{"formula": "Sc-Ni-Ru compound Sc₆Ni₅Ru", "sg": "Cmmm", "xc": "r2SCAN meta-GGA", "magnetic moment [μB per atom]": 0.00}
{"formula": "B₂CrO₆Y", "sg": "R-3", "xc": "HSE06 hybrid DFT", "remark": "the magnetic order is undecided", "magnetic moment [μB per atom]": 0.00}
{"formula": "Cu2TeSe3", "sg": "P21", "xc": "HSE06+D3", "magnetic moment [μB per atom]": 0.00}
{"formula": "CuMn6(P3O10)(P2O7)2", "sg": "P21/m", "xc": "r2SCANh", "magnetic moment [μB per atom]": 0.00}
{"formula": "Cu4Al3", "sg": "R-3", "xc": "r2SCAN meta-GGA", "magnetic moment [μB per atom]": 0.00}
{"formula": "silver scandium tungsten oxide AgScW₂O₈", "sg": "P2/c", "xc": "r2SCAN meta-GGA", "magnetic moment [μB per atom]": 0.00}
{"formula": "Y-Mg-Ga compound Y₄MgGa₁₂", "sg": "Im-3m", "xc": "r2SCAN meta-GGA", "magnetic moment [μB per atom]": 0.00}
{"formula": "CsSc3Te4", "sg": "P-3m1", "xc": "r2SCAN meta-GGA", "magnetic moment [μB per atom]": 0.00}
{"formula": "calcium nickel ruthenium germanide CaNiRuGe₂", "sg": "I-4m2", "xc": "r2SCAN meta-GGA", "magnetic moment [μB per atom]": 0.00}
{"formula": "titanium vanadium oxide TiVO₄", "sg": "C222₁", "xc": "r2SCAN+U", "magnetic moment [μB per atom]": 0.17}
{"formula": "Ta-In compound Ta₄In", "sg": "C2/m", "xc": "r2SCAN meta-GGA", "magnetic moment [μB per atom]": 0.00}
{"formula": "palladium telluride Pd₁₃Te₂", "sg": "P-1", "xc": "r2SCAN meta-GGA", "magnetic moment [μB per atom]": 0.00}
{"formula": "bismuth magnesium tin oxide Bi₂MgSnO₆", "sg": "P2₁/c", "xc": "r2SCAN+rVV10", "magnetic moment [μB per atom]": 0.00}
{"formula": "Sr-La-Cu compound SrLaCu₄", "sg": "Pmmm", "xc": "r2SCAN meta-GGA", "magnetic moment [μB per atom]": 0.00}
{"formula": "NaCd2InTe4", "sg": "I-42m", "xc": "r2SCAN+rVV10", "magnetic moment [μB per atom]": 0.00}
{"formula": "Cs₂GeI₄", "sg": "I4/mmm", "xc": "r2SCAN+rVV10", "magnetic moment [μB per atom]": 0.00}